Simulation summary

Task: estimate the r2SCAN result for RbV3O8 in No. 11.
Answer: bulk elastic modulus 32 GPa

Q: What does r2SCAN give for GdAg8CuHg14Ga8S32 in P1?
A: The volume is 23.6 Å^3/atom.

Q: What does r2SCAN give for Sr3P2 in No. 12?
A: The ΔHf is -1.27 eV per atom.
Measurements on Sr3P2 (phase not stated) find a formation enthalpy of -152 kcal/mol (298 K).

Task: estimate the the study of a defect in HSE06 (with r2SCAN's lattice and size correction) result for the Ag(Sr) defect in BaSr2O3 in No. 164.
Answer: depth of the defect donor level from the conduction band edge (HSE06 hybrid functional) 3.27 eV and acceptor transition level of the defect above the valence band maximum (HSE06) 1.03 eV

Task: estimate the r2SCAN+rVV10 result for AcPaC2 in No. 166.
Answer: bulk elastic modulus 124 GPa

Task: estimate the PBEsol result for NaHf2Ta2Al13Si in No. 129.
Answer: bulk elastic modulus 96 GPa

Task: estimate the HSE06 result for RaTiN2 in I-42d.
Answer: calculated band gap Eg 2.67 eV

Q: What does HSE06 give for Ba2CrS4 in No. 139?
A: The calculated band gap Eg is 0.00 eV.